DFT results

zincblende OZn, -2.4% uniaxial deformation along [110] | GGA-PBE | CBM effective mass: 0.12 mₑ [experimental value: unstrained OZn (P63mc): electron mass = 0.24 m_e (298 K)]
cubic Li3Sb, -0.8% (001) biaxial strain | PBEsol+D3(BJ) | CBM effective mass: 0.36 mₑ
ordered Ga0.5Al0.5N in No. 160, pressure: 4.5 GPa | PBEsol+SOC | CBM effective mass: 0.23 mₑ
cubic AsB in No. 216 | GFN1-xTB (tight binding) | CBM effective mass: 0.35 mₑ
B3As2Sb in P3m1 | GGA-PBEsol | CBM effective mass: 0.30 mₑ
MgZnSe2 in P3m1, -1.5% biaxial strain in the (0001) plane, other dimensions held | LDA | CBM effective mass: 0.13 mₑ
cubic AlP, +0.5% (001) biaxial strain | revPBE+D3 (remark: doubtful: the result may have an error that comes from the set-up or the analysis) | CBM effective mass: 0.34 mₑ
ScCl3 in Pm-3m | GGA-PBEsol (remark: doubtful) | CBM effective mass: 0.75 mₑ